Computed values

WMoP2Br2 in P-6m2 (at 2 GPa) was studied in vdW-DF-cx, where its density of states within about 0.2 eV of the Fermi energy equals 0.896 states/eV per atom. YSc₂In₂N₅ in P1 was studied in DFT (PBE), where its m_e* equals 0.47 m₀. PtPdAuIn in Pmm2 ((001) plane strained biaxially by -1%) was studied in DFT (PBEsol), where its density of states within about 0.2 eV of the Fermi energy equals 0.282 states/eV per atom and its average Fermi velocity equals 8.460 10⁵ m/s. Within DFT (PBE), Pb₂RuNbO₆ in I4/m is found to have a magnetic moment of 0.10 Bohr magnetons per atom. Within DFT (PBE), ordered Ge₀.₅Si₀.₅O₂ in Cc ((001) plane strained biaxially by +0.8%) is found to have a strain energy per atom of 0.290 meV per atom and an average in-plane normal stress (+ tensile, − compressive) of 0.571 GPa. Within DFT (PBEsol), PdNi₃GeSi₃ in Pm is found to have a formation energy from the elements of -0.53 eV per atom. Within PBEsol+U, IGZO in R3m is found to have a calculated E_g^dir of 1.319 eV. In experiments on InGaZnO4 (R-3m), the band gap is 3.5 eV (single crystal). Within DFT (PBE), RbHgBr₃ in Pm3̄m is found to have a bulk elastic modulus of 24 GPa. Within DFT (PBE), YCoGa₅ in P4/mmm is found to have a cell parameter a of 4.228 Å, a unit-cell parameter c of 6.834 Å, a calculated density of 6.749 g/cm³, a mean nearest-neighbour (NN) spacing of 2.623 Å, a d_min(Co–first shell) of 2.476 Å and a maximum distance from Co to its first-shell neighbors of 2.476 Å. When it is measured, a = 4.218, c = 6.805 Å (HoCoGa5 type). Within SevenNet-l3i5 (machine-learned potential), Mg3CdHg2Te6 in Pm is found to have a lowest optical-branch frequency at the BZ center (negative for an imaginary mode) of 16.19 cm⁻¹. natrite (sodium carbonate) (+3% axial strain in the [001] direction) was studied in PBE+D3, where its m_e* equals 0.61 m₀. hexagonal close-packed lithium was studied in DFT (PBEsol), where its in-plane ρ_0 × λ (⊥ c) equals 9.271 10⁻¹⁶ Ω m² and its bulk resistivity × MFP, c direction equals 9.748 10⁻¹⁶ Ω m².